First-principles data

r2SCAN with spin-orbit coupling in second variation predicts that Ta4FeNiB4 [P4/mnc] has an orbital moment of the most magnetic atom in r2SCAN of 0.085 μB. Experiment gives U3Si2 (P4/mbm) a density of 12.2 g/cm³ (tetragonal, theoretical density). DFT (r2SCAN) gives triuranium disilicide [P4/mbm] a density of 11.69 g/cm³, a cohesive energy of 5.42 eV/atom and a states at Fermi level of 1.189 per eV per atom. DFT (r2SCAN) predicts that Fe3CuSb12 [R-3] (remark: the magnetic order is undecided) has a net moment of 0.06 μB per atom. hybrid DFT (HSE06) predicts that Na2LiPS4 [I-42m] has a volume of 20.0 Å³ per atom. r2SCAN+U fit to orders gives Na2Ni3O6 [C2/m] (transition: Néel) a Curie-Weiss temperature by the fit to orders of -14 K, a magnon bandwidth by the fit to orders of 22 meV and a magnon speed by the fit to orders of 4.7 km/s. hybrid DFT (HSE06) predicts that CsInF4 [P4/mmm] has a theoretical least direct gap of 7.16 eV and a density of 4.44 g/cm³. DFT (r2SCAN) predicts that Ta3WC2As2 [P3m1] has a bulk modulus of 232 GPa. DD-r2SCANH predicts that Ca2C [Fm-3m] has an excess of the least direct gap over the band gap by DD-r2SCANH of 0.00 eV. DFT (r2SCAN) gives Cs4AgH3 [Pm-3m] a theoretical least direct gap of 1.26 eV. r2SCAN+U gives Li5Mn3O8 [F222] a theoretical band gap of 0.00 eV. r2SCANh predicts that Na4Ga2SnO7 [P21] has an energy of formation of -1.91 eV per atom. DFT (r2SCAN) predicts that Ca3TlAs [Cmcm] has an energy of formation of -0.82 eV per atom. DFT (r2SCAN) gives Mn2Rh5AlB2 [P4/mbm] a density of 9.00 g/cm³, a cohesive energy of 5.63 eV/atom and a states at Fermi level of 0.282 per eV per atom. hybrid DFT (HSE06) gives Ra2AcTaO6 [C2/m] a theoretical least direct gap of 5.12 eV. r2SCAN+rVV10 gives PaSiAs [I4/mmm] a volume of 20.9 Å³ per atom. rev-vdW-DF2 predicts that Pt3Be2Te2 [R-3m] has a net moment of 0.00 μB per atom.